DFT results

WC run on Y2C electride (R-3m), -1.5% biaxial strain in the (10-10) plane finished: density of states within about 0.2 eV of the Fermi energy = 0.939 states/eV per atom, mean carrier speed at the Fermi energy = 2.157 10⁵ m/s
DFT (PBEsol) run on TiWAl6 (C2/m), -1% axial strain in the [100] direction finished: density of states within about 0.2 eV of the Fermi energy = 0.236 states/eV per atom, strain energy E_s = 1.226 meV per atom, uniaxial stress (tension positive) = -2.563 GPa